Computed values

orthorhombic MnW [Cmmm, #65] / vdW-DF-cx / density of states at the Fermi level: 0.849 states/eV per atom / mean Fermi velocity: 4.531 10⁵ m/s / spin polarisation near the Fermi level: 39.11 % / largest spin moment on one atom: 1.411 μB
perovskite potassium zinc fluoride, uniaxially strained by -2.25% along [001] / DFT (r2SCAN) / density: 4.077 g/cm³ / mean distance to the nearest neighbour: 2.175 Å / shortest distance from Zn to its first shell of neighbours: 1.980 Å / longest distance from Zn to its first shell of neighbours: 2.038 Å / mean transverse strain: 0.643 %; vs measured: unstrained KZnF3 (perovskite, Pm-3m): density 4.02 g/cm³
tetragonal Al2Ni2FeLu12 [I4/mmm, #139] / DFT-PBE / lattice constant a: 9.342 Å / lattice constant c: 9.333 Å
tetragonal Ni2Fe3Cr3C2 [P-4m2, #115], uniaxially strained by -0.8% along [110] / DFT-PBEsol (remark: doubtful) / mean transverse strain: 0.238 %
hexagonal Y2BeP2S [P-6m2, #187] / DFT (r2SCAN) / density: 3.103 g/cm³ / mean distance to the nearest neighbour: 2.390 Å / lattice constant a: 4.123 Å / lattice constant c: 10.21 Å / mean distance from the Y site to its 6 nearest neighbours: 2.859 Å
Ga5In3Se8, two-dimensional (2D) nanosheet, biaxial in-plane strain ε = +1% / DFT (LDA) / theoretical band gap: 1.61 eV
orthorhombic FeNb [Cmmm, #65] / DFT-PBE (remark: not the ground state) / net moment: 0.79 μB/atom
TaHfSe4, two-dimensional (2D) nanosheet, uniaxially strained in-plane by +1%, normal to a shortest lattice vector / DFT-PBEsol / theoretical band gap: 0.00 eV
LaAl3C3 [P63/mmc] / DFT-PBEsol / volume: 13.3 Å³/atom
tetragonal InScN2 [P4/mmm, #123], uniaxially strained by -0.5% along [001] / DFT (LDA) / mean transverse strain: 0.138 %
tetragonal Mn7FeC2 [P4/mmm, #123] / DFT (r2SCAN) (remark: doubtful: it includes the strain energy of another functional's geometry) / energy of formation: 0.34 eV/atom
trigonal EuSiCO [P3m1, #156] / DFT-PBEsol / lattice constant a: 3.673 Å / lattice constant c: 5.423 Å / density: 5.452 g/cm³ / mean distance to the nearest neighbour: 1.987 Å